DFT results

Pt3CeB (P4mm), (001) slab by r2SCAN meta-GGA -> E_surf 1.38 J/m2
Ag3NdTe3 (R-3) by HSE06 hybrid DFT (remark: 4f levels left out) -> computed energy band gap 1.65 eV